DFT results

We ran EAM (force field) on TiW in Cmmm (-3% uniaxial strain along [010]) and found that its V/N is 16.5 Å3/atom.
We ran DFT-PBE on Cs2Cd2Cl3Br3 in P-6m2 and found that its V/N is 35.1 Å3/atom.